hybrid DFT (HSE06) predicts that Hg2GeO4 (Fddd) has an electronic permittivity of 4.14, a refractive index of 2.03, a birefringence of 0.238, a reflectance below the gap of 0.116 and an electronic polarisability of 12.7 Å³ per formula unit.